DFT results

| Compound | Case | Method | Shortest bond from adsorbate Ga to surface Cl [Å] | Maximum adsorption-induced Ga–C bond length change [Å] |
|---|---|---|---|---|
| GaMe3 adsorbed on chlorinated α-Al2O3(0001), with 5.1 terminal Cl and 5.1 bridging OH per nm² | associative (non-dissociative) adsorption at 0.73 nm⁻² | r2SCAN+rVV10 | 2.83 | 0.042 |